BaSrCoUO6 (space group P-1) / r²SCAN+U, without spin-orbit coupling, at 300 K / density-of-states mass of the electrons 39.17 mₑ / density-of-states mass of the holes 2.98 mₑ
IrSiS (space group P21/c) / r²SCAN, without spin-orbit coupling, at 300 K / density-of-states mass of the electrons 2.52 mₑ / density-of-states mass of the holes 1.07 mₑ